| formula | system | method | d_min(N–H) [Å] | d_max(N–H) [Å] | r(N-C) [Å] | adsorbate–substrate bond distance d(N–Hf) [Å] | H···O distance as donor D in D–H···O [Å] | vertical distance above the highest heavy atom of the adsorbate-free surface [Å] |
|---|---|---|---|---|---|---|---|---|
| hydroxylated monoclinic HfO2(-111), with 2.3 terminal OH and 2.3 bridging OH per nm² | N atom (bonded to 2 H and C, and to Hf of the surface; donating an H bond to O) of intact adsorbed tBuNH2, coverage 0.76 per nm² | r2SCAN+rVV10 | 1.02 | 1.03 | 1.50 | 2.41 | 1.88 | 0.5 |